Simulation summary

Calculations on a free-standing (201) film of 8 cation layers cut from antipolar orthorhombic (Pbca) Hf0.5Zr0.5O2 (indexed on a 10.0 × 5.2 × 5.1 Å cell, Hf and Zr in alternate planes, with 3 H2O taken up on each face per 75 Å² cell) with one-shot HSE06 on r2SCAN+rVV10 orbitals and geometries (remark: the same calculation in r2SCAN+rVV10 missed its lab check) yield a surface energy per unit area (mean of both faces, relative to the crystal and free H2O at 0 K) of 0.46 J m-2 and a ΔE_ads per H₂O vs. the bare slab (exothermic if negative) of -1.645 eV. With r2SCAN+rVV10 on rescaled PBEsol geometries, we obtain for the (401) surface of Co (Fm-3m) (unreconstructed, vicinal to (100)) (remark: not checked against measurements) a surface energy per unit area of 3.09 J m-2. Measurements on Co (Fm-3m) find a mean surface energy of 2.282 J/m² (high temperature, near melting point). Calculations on a slab model of the antipolar orthorhombic Pbca HfO₂ (001) surface (free-standing, 6 cation layers) (indexing cell 10.0 × 5.2 × 5.0 Å, biaxial strain: -1.5%, adsorbates: none) with r2SCAN on r2SCAN+rVV10 geometries (remark: not checked against measurements; it may have no barrier to the lower form; only metastable) yield a surface energy per unit area (mean of both faces, relative to the equally strained crystal) of 1.97 J m-2, a ΔE vs. unstrained bulk m-phase (P21/c) of 592.7 meV per cation and an absolute vacuum-level difference between the two surfaces of 0.00 eV. With r2SCAN on r2SCAN+rVV10 geometries, we obtain for an isolated (0001)-oriented La₂O₃ film with 4 cation layers, taken from the hexagonal P-3m1 structure (3 NH₃ adsorbed per side per 53 Å², (2×2) surface unit cell, indices of the 3.9 × 3.9 × 6.1 Å bulk cell) (remark: not checked against measurements) a surface energy per unit area (mean of both faces, relative to the crystal and free NH3 at 0 K) of 0.34 J m-2, a ΔE with bulk hexagonal (P-3m1) and free NH₃ at 0 K as references of 141.9 meV per cation and a ΔE_ads per NH₃ vs. the bare slab (exothermic if negative) of -0.501 eV. Calculations on a free-standing rutile (P42/mnm) TiO₂(001) slab with 10 cation layers (2×2 cell (84 Å²), 4 O on each side, each exchanged for 2 F) with r2SCAN+rVV10 (remark: not checked against measurements) yield a surface energy per unit area (mean of both faces, relative to the crystal and free HF and H2O at 0 K) of -0.03 J m-2, an E_sub per substitution of 2 F for one O on the pristine slab, using HF and producing H₂O (negative when energetically favoured) of -2.225 eV, an absolute vacuum-level difference between the two surfaces of 0.02 eV and an IE shift vs. bare film (from bulk Ev, avg. of both faces) of 2.67 eV. Calculations on a free-standing rutile (P42/mnm) GeO₂(110) slab with 4 cation layers (2×1 cell (36 Å²), 1 O on each side, each exchanged for 2 Cl) with PBEsol on r2SCAN+rVV10 geometries (remark: not checked against measurements) yield a surface energy per unit area (mean of both faces, relative to the crystal and free HCl and H2O at 0 K) of 0.54 J m-2, an energy relative to the bulk rutile (P42/mnm) phase and free HCl and H₂O at 0 K of 150.4 meV per cation, an E_sub per substitution of 2 Cl for one O on the pristine slab, using HCl and producing H₂O (negative when energetically favoured) of -1.030 eV and an absolute vacuum-level difference between the two surfaces of 0.00 eV. Calculations on a free-standing (110) film of 10 cation layers cut from rock salt (Fm-3m) AlN (2×2 cell, with 2 HF taken up on each face per 46 Å² cell) with one-shot HSE06 on r2SCAN+rVV10 orbitals and geometries (remark: not checked against measurements) yield a surface energy per unit area (mean of both faces, relative to the crystal and free HF at 0 K) of 0.71 J m-2, an energy with respect to bulk wurtzite (P63mc) and gas-phase HF at 0 K of 416.2 meV per cation, an energy difference between the parent bulk and wurtzite (P63mc), parent minus wurtzite of 314.4 meV per cation and a ΔE_ads per HF vs. the bare slab (exothermic if negative) of -4.039 eV. Calculations on the (597) face of NiSi₂ (CaF₂ structure, non-reconstructed, cut off-axis from (111), complete Si–Ni–Si sandwich atop each terrace, step-edge termination with the next-to-lowest PBEsol energy midway between the Si-rich and Ni-rich limits, fewest neighbors on Si (5), 1 more Si per edge repeat than bulk and terraces account for) with RPBE on rescaled PBEsol geometries (remark: not checked against measurements) yield a surface energy per unit area (chemical potentials midway between the pure elements' limits) of 1.05 J m-2. With GGA-PBEsol, we obtain for the (11 9 -1) surface of Ir (Fm-3m) (unreconstructed, vicinal to (110)) (remark: not checked against measurements) a surface energy per unit area of 3.39 J m-2. Calculations on the (734) face of W (No. 229) (stepped surface with (211) terraces, unreconstructed) with GGA-PBEsol (remark: not checked against measurements) yield a surface energy per unit area of 3.87 J m-2. Experiment gives W (Im-3m) a mean surface energy of 2.9 J/m² (crystal-vapor). With LDA on r2SCAN+rVV10 geometries, we obtain for a slab model of the antipolar orthorhombic Pbca ZrO₂ (001) surface (free-standing, 6 cation layers) (indexing cell 10.1 × 5.3 × 5.1 Å, biaxial strain: -1.5%, adsorbates: none) (remark: not checked against measurements; it may have no barrier to the lower form; only metastable) a surface energy per unit area (mean of both faces, relative to the equally strained crystal) of 1.96 J m-2, a ΔE vs. unstrained bulk m-phase (P21/c) of 546.2 meV per cation and an absolute vacuum-level difference between the two surfaces of 0.00 eV. Calculations on the (332) face of TiN (No. 225) (Ti-terminated (111) terraces with unreconstructed steps, PBEsol-preferred edge termination at μ halfway between the pure-element limits, least-coordinated atom Ti with 3 neighbours, N-rich by 0.67 atoms per period relative to bulk plus terraces) with RPBE on rescaled PBEsol geometries (remark: not checked against measurements) yield a surface energy per unit area (chemical potentials midway between the pure elements' limits) of 2.90 J m-2. Calculations on a free-standing rutile (P42/mnm) SnO₂(110) slab with 4 cation layers (2×1 cell (43 Å²), 1 O on each side, each exchanged for 2 F) with PBEsol on r2SCAN+rVV10 geometries (remark: not checked against measurements) yield a surface energy per unit area (mean of both faces, relative to the crystal and free HF and H2O at 0 K) of 0.46 J m-2, an energy relative to the bulk rutile (P42/mnm) phase and free HF and H₂O at 0 K of 154.9 meV per cation, an E_sub per substitution of 2 F for one O on the pristine slab, using HF and producing H₂O (negative when energetically favoured) of -1.810 eV and an absolute vacuum-level difference between the two surfaces of 0.00 eV. Calculations on a (-201)-oriented freestanding β-Ga₂O₃ (C2/m) film 4 cation layers thick (Miller indices referred to a 12.2 × 3.0 × 5.8 Å cell, clean surface) with r2SCAN on r2SCAN+rVV10 geometries (remark: not checked against measurements) yield a surface energy per unit area (mean of both faces) of 1.10 J m-2. With PBEsol on r2SCAN+rVV10 geometries, we obtain for a free-standing (110) film of 10 cation layers cut from zinc blende (F-43m) GaN (indexed on a 4.5 × 4.5 × 4.5 Å cell, 2×2 cell, with 6 H2O taken up on each face per 57 Å² cell) (remark: the same calculation in r2SCAN+rVV10 missed its lab check) a surface energy per unit area (mean of both faces, relative to the crystal and free H2O at 0 K) of -1.00 J m-2 and a ΔE_ads per H₂O vs. the bare slab (exothermic if negative) of -1.754 eV.